First-principles data

tetragonal Co1 Ge4 La2 Pd1 Si2 in P4mm, superlattice, 1/1 stacking by WC -> DOS within ~0.4 eV of EF 0.352 states/eV per atom
Cu3Au-type TiPt₃ by MS-B86bl (remark: doubtful: the average over energy may be far from the value at the Fermi level itself, and can even change the other way) -> DOS within ~0.4 eV of EF 0.626 states/eV per atom
hexagonal As2 Cu1 La1 Na1 Ni1 in P6̄m2, superlattice, 2/2 stacking by SevenNet-l3i5 (machine-learned potential) -> bulk modulus K 44 GPa
monoclinic Bi1 Ca1 O4 Sb1 in Cm, superlattice, 1/1 stacking by r²SCAN -> calculated electronic band gap 2.25 eV
orthorhombic Co1 Ni1 Pt2 in Pmmm, superlattice, 1/1 stacking by EAM (force field) -> bulk modulus K 224 GPa
rhombohedral Cs1 P1 Pb1 in R3m by r²SCAN -> hole effective mass (harmonic mean over directions) 0.502 m_e
PdPtTe2 in P-3m1, 3 + 3 superlattice by r²SCAN -> volumetric mass density 10.59 g cm⁻³, mean nearest-neighbour (NN) spacing 2.805 Å, lattice parameter a 4.201 Å, cell length c 17.14 Å, average distance between Pt and its 8 nearest neighbours 2.820 Å, average distance between Pd and its 8 nearest neighbours 2.831 Å
orthorhombic Pt3 Ta2 Zn3 in Pmc2₁, superlattice, 2/2 stacking by PBEsol -> E_form -0.31 eV/atom
tetragonal Mn1 Ni2 Pt1 in I4̄m2 by SevenNet-0 (machine-learned potential) (remark: not the ground state) -> bulk modulus K 128 GPa
monoclinic S2 Se2 Sr1 Y2 in P2/m, superlattice, 1/1 stacking by r²SCAN (remark: doubtful) -> hole effective mass (harmonic mean over directions) 0.608 m_e
Rb2MnBr2Cl2 in Cmm2, 2 + 2 superlattice by PBEsol (remark: not the ground state; doubtful) -> average electron effective mass 1.18 m_e
orthorhombic Co3 Cu1 in Imm2 by MACE-MPA-0 (machine-learned potential) -> E_form 0.11 eV/atom